1. α-cristobalite SiO2(101) with 4.9 single silanols per nm², band of the C-H stretch of CH2 bonded to C and N (the lower in wavenumber of 2 such; one mode per cell) at the reacting site before the step O-Hf(NEtMe)(OH)2* + H2O → O-Hf(OH)3* + HNEtMe (earlier: Hf(NEtMe)4 binds at O-H and loses NEtMe as HNEtMe, then H2O replaces the grafted group's NEtMe with OH, releasing HNEtMe (twice)), 1.6 nm² cell: rev-vdW-DF2 (remark: not checked against measurements) IR intensity per cell from the dynamic dipole normal to the surface 37 km/mol